Computed values

crystal & method & thermal ionisation energy of the first trapped electron [eV] & optical trap depth E_opt for the first electron [eV] & U (correlation energy) [eV] & binding energy E_bind [eV] \\
\hline
threefold-coordinated oxygen vacancy adjacent to Ti in polar HfO2 at Δμ(O) = −2 eV & VASP (PBEsol, Makov-Payne) & 1.90 & 2.71 & 0.583 & 0.506 \\